Simulation summary

formula	symmetry	system	method	remark	A$_{iso}$(⁶⁹Ga) [MHz]	axial hyperfine coupling constant b of ⁶⁹Ga (with A∥ = a + 2b) [MHz]
wurtzite gallium(III) nitride	No. 186	substitutional Cd impurity at the Ga site next to a substitutional Si impurity at the Ga site, charge +1, spin 1/2, about C1 symmetry, nucleus: Ga with 4 N at 1.93 to 1.97 Å, 5.16 Å from the atom with the most spin	r2SCAN on HSE06 geometries	the isotropic part lacks core polarization; in a test radical the isotropic part was over 25% off the all-electron value	-23.1	2.77